Calculated properties

RPBE ΔSCF on r2SCAN+rVV10 geometries run on bare RuAl(110), surface Ru atom (bonded to 6 Al and 4 Ru, and to Cl of the adsorbate; 0.1 Å above the adsorbate-free surface's top heavy atom; one of 3 alike) beside reacted GaCl3 (split into ClGa (on Ru) and 2 × Cl (on Al and Ru)), coverage 1.00 per nm² (remark: its lab check passed, but had no case like this; other products may be lower) finished: XPS chemical shift of Ru 3d5/2 from the substrate component = -0.03 eV